DFT results

Crystal & Space group & Case & Functional & Remark & Result \\
\hline
bixbyite In2O3 & Ia-3 & Tc on In's site, charge +1, spin 3/2, on the In site with 6 O at a mean 2.18 Å, about S6 symmetry, nucleus: Tc with 6 O at 2.04 Å, part of the defect and with the most spin & HSE & not checked against measurements & quadrupole coupling eQVzz/h of ⁹⁹Tc -17.7 MHz; field-gradient asymmetry η 0.00 \\
InGaZnO4 & P2/m & Tc on Ga's site, Ga and Zn ordered in rows, charge +1, spin 3/2, about Cs symmetry, nucleus: Tc with 5 O at 1.89 to 2.09 Å, part of the defect and with the most spin & DD-PBE0 on HSE06 geometries & not checked against measurements & quadrupole coupling eQVzz/h of ⁹⁹Tc -53.4 MHz \\